DFT results

An N atom (in NH2; bonded to 2 H, and to 2 Pd of the surface) of the adsorbed product of the step NH3 → NH2* + H* (NH3 dissociates at a bond to H) on pristine Pd(111) (coverage 0.95 × 10¹⁴ cm⁻²) was studied in r²SCAN on r²SCAN+rVV10 geometries (remark: the product may have lower forms), where its N Bader charge (ground state) equals -1.06 e, its Bader charge on N in the core-hole state, including the charge of the hole equals -1.17 e and its Bader electrons gained by the adsorbate upon core-hole creation (overestimates the charge transfer) equals 0.70.